Computed values

| Compound | Case | Theory | Remark | Transition level above valence band of amorphous Si3N4 (+1/0) [eV] |
|---|---|---|---|---|
| an N vacancy near the interface of SiO2 on Si3N4 (model 2) | 1.2 Å into the amorphous Si3N4 from interface 2, at a site bonded to 3 Si | r2SCAN | one site in one model; a metastable level in HSE06; the defect moves or rebonds away from this site; the same calculation in HSE06 missed its lab check | 2.10 |